DFT results

crystal & space group & functional & average hole effective mass [m_0] \\
\hline
Sr2VN3 & No. 15 & r2SCAN+rVV10, without spin-orbit coupling, averaged at 300 K, over all directions & 1.61 \\
Ca2Ga2O5 & No. 46 & r2SCAN+rVV10, averaged at 300 K & 1.04 \\